PBEsol run on Ga2Al4P3N3 (P3m1, trigonal) finished: bulk modulus B = 118 GPa
r²SCAN run on YInS2 (R-3m, rhombohedral) finished: bulk modulus B = 47 GPa
SevenNet-l3i5 (machine-learned potential) run on BeLiVO4 (I-4, tetragonal) finished: bulk modulus B = 52 GPa
MEAM (force field) run on MnFe7 (Fm-3m, cubic) finished: bulk modulus B = 168 GPa